Calculated properties

When Ni2CuIn (P4/mmm) is calculated with HSE06 (remark: without LO-TO splitting), the highest phonon wavenumber at q = 0 (without LO–TO splitting) is 236 cm-1.

When BaCdOS (P6$_{3}$mc, hexagonal) is calculated with r²SCAN (remark: without LO-TO splitting), the highest phonon wavenumber at q = 0 (without LO–TO splitting) is 519 cm-1.